PBEsol on r²SCAN geometries gives the recoil ejection of HfF from the surface of rearranged form of bare monoclinic HfO2(001), then modified (O replaced by 2 F: 2.8 per nm²) (kick along the outward normal to the group HfF as a whole with ligands that it shared with its neighbours, which has 4 Hf-O, 1 Hf-F and 1 F-Hf bonds to the surface and whose Hf lies 1.21 Å below the highest atom, 1.06 nm² cell at 0 K) (remark: not checked against measurements) a frozen-geometry removal energy E_rem of neutral HfF of 20.16 eV.

PBEsol on r²SCAN geometries predicts that the recoil ejection of Si2HF3 from the surface of Si(111), with one H on each top Si atom, then modified (added HF: 2.6 per nm²) (kick along the outward normal to the group Si2HF3 as a whole, which has 2 Si-Si bonds to the surface and whose Si lies 2.96 Å below the highest atom, 1.15 nm² cell at 0 K) (remark: the same calculation in r2SCAN missed its lab check on differences between elements' cohesive energies) has a frozen-geometry removal energy E_rem of neutral Si2HF3 of 4.98 eV.